crystal, symmetry, case, theory, remark, result
Cs1 F6 Ir1, "R-3m, #166", -, SCAN, "doubtful: the average over energy may be far from the value at the Fermi level itself, and can even change the other way", D(E) averaged from about 0.2 eV below to about 0.2 eV above EF 0.652 states/eV per atom
Br4 Ge1 Li2, "I4/mmm, #139", -, rev-vdW-DF2, -, hole eff. mass (directional harmonic avg.) 0.183 m0
Cr1 Cs2 I6 In1, "Fm-3m, #225", -, PBEsol+DMFT, not the ground state, calculated E_gap 0.48 eV
O12 Tl6 W1, "R-3, #148", -, r2SCAN meta-GGA, -, hole eff. mass (directional harmonic avg.) 3.041 m0
Cd1 Pb2 Se4 Zn1, "Pmmm, #47", -, DFT (PBEsol), -, calculated E_gap 0.00 eV
C15H7Cl2N4O2, "P2_1/c, #14", -, r2SCAN+D3(BJ), -, hole eff. mass (directional harmonic avg.) 1.194 m0
B2 O6 Pb1 Sr1, "R-3, #148", "+3% biaxial strain in the (0001) plane, other dimensions held", DFT (PBEsol), -, strain-induced change in total energy 17.35 meV per atom; average in-plane stress (tensile positive) 7.231 GPa
Ge1 Si8 Sn1, "Imm2, #44", "+2% uniaxial strain along [001], other dimensions held", DFT (PBEsol), -, "strain-induced change in total energy 3.608 meV per atom; σ (uniaxial, tension positive) 2.715 GPa"
In1 Ni1 Pd2, "P4/mmm, #123", on the lattice of Pd2AuIn, r2SCAN+rVV10, -, D(E) averaged from about 0.2 eV below to about 0.2 eV above EF 0.761 states/eV per atom; mean magnitude of the group velocity on the Fermi surface 3.018 10⁵ m/s; electron spin polarization in an energy window around EF -72.12 %; largest single-site spin moment (m_max) 0.732 μB
RuPt3Ni4Ge4, P3m1, -, PET-OMat-S (machine-learned potential), doubtful: it relaxed to a cell whose proportions differ from the given one's by over 8%, min. optical phonon freq. at Γ (imag. as negative) 37.21 cm⁻¹
Ba1 La1 O6 Ru2, "P4/mmm, #123", -, r2SCAN meta-GGA, -, D(E) averaged from about 0.2 eV below to about 0.2 eV above EF 0.391 states/eV per atom; electron spin polarization in an energy window around EF -86.57 %; largest single-site spin moment (m_max) 1.130 μB
Co2 Mn1 Zn3, "Cmmm, #65", -0.5% biaxial strain in the (001) plane, PBEsol+DMFT, -, max. long-lived d moment (PM state) 3.109 μB; instantaneous d-shell moment (maximum over sites) 3.317 μB
Ni1 Ta7, "Im-3m, #229", "+2.25% biaxial strain in the (110) plane, other dimensions held", r2SCAN+rVV10+SOC, -, calculated E_gap 0.00 eV
Pd7 Sn1, "Fm-3m, #225", -, MACE-MPA-0 (machine-learned potential), -, longitudinal sound velocity vl (polycrystalline) 4.259 km s⁻¹; vt (polycrystal) 1.978 km s⁻¹; θD from elastic constants 262.8 K
In5Ga3Bi8, C2/m, -, r2SCAN meta-GGA, -, a-axis length 15.40 Å; lattice parameter b 8.596 Å; c-axis lattice parameter 7.396 Å; density 8.809 g/cm^3; average distance from each atom to its closest neighbor 3.013 Å; conventional-cell β 109.0 °
Al2 C6 Cl10 N2 S4, "P-1, #2", at 1 GPa, r2SCAN+D3(BJ), -, calculated minimum direct band gap 0.926 eV
C3 Ge1 Si3, "R3m, #160", at 5 GPa, r2SCAN meta-GGA, -, relative volume change -3.865 %
Cu3 Fe1 Ni2 Pd2, "P4mm, #99", -, r2SCAN-L, -, net magnetization 0.52 Bohr magnetons per atom
Ga1 In1 Se2, "P4/mmm, #123", -, DFT-LDA, -, D(E) averaged from about 0.2 eV below to about 0.2 eV above EF 0.409 states/eV per atom; mean magnitude of the group velocity on the Fermi surface 7.945 10⁵ m/s
RbFeO6I, P312, -, HSE06 hybrid DFT, -, net magnetization 0.22 Bohr magnetons per atom
Au1 V4, "Fmmm, #69", -, PET-OMat-S (machine-learned potential), -, V/N 14.4 Å³ per atom
C14H20MnN2S10, "P-1, #2", -, HSE06+D3(BJ), -, V/N 12.8 Å³ per atom
C2H2N2Se, "Pnma, #62", -, B3PW91, -, calculated minimum direct band gap 3.046 eV
Ge3 S2 Te4, "P3m1, #156", -, rev-vdW-DF2, -, D(E) averaged from about 0.2 eV below to about 0.2 eV above EF 0.745 states/eV per atom
AuGaSe2, P42/m, -, DFT (PBEsol), -, hole eff. mass (directional harmonic avg.) 0.617 m0; median ħω of optical transitions 5.056 eV
CaSnC2O6, R-3, -, HSE06 hybrid DFT, -, calculated minimum direct band gap 4.818 eV; hole eff. mass (directional harmonic avg.) 2.879 m0
NiAs-type scandium monotelluride, "P6_3/mmc, #194", +2.25% shear strain between [1-100] and [11-20], SevenNet-0 (machine-learned potential), -, strain-induced change in total energy 0.590 meV per atom; shear stress component 0.333 GPa
Ag2 Ba1 Cu2 Eu1 Ge4, "C222, #21", -, DFT (PBEsol), -, a-axis length 6.137 Å; lattice parameter b 10.43 Å; c-axis lattice parameter 6.167 Å; density 7.766 g/cm^3; average distance from each atom to its closest neighbor 2.688 Å; min. Ge–1NN distance 2.492 Å
Nb2O5 (niobium(V) oxide), "C2/m, #12", +3% shear strain between [001] and [010], HSE06 hybrid DFT, -, average distance from each atom to its closest neighbor 1.843 Å; min. O–1NN distance 1.805 Å; maximum first-shell O–neighbour separation r_max 1.898 Å
O8 V1 W3, "Pmmm, #47", -, DFT-LDA, doubtful: it includes the strain energy of another functional's geometry, formation energy per atom -2.48 eV/atom
Y2Pt4ZnPb3, P-4m2, on the lattice of Y2Pt4ZnGa3, DFT (PBEsol), -, D(E) averaged from about 0.2 eV below to about 0.2 eV above EF 0.506 states/eV per atom
Cd7HgS6Se2, P3m1, -, SevenNet-0 (machine-learned potential), -, K0 48 GPa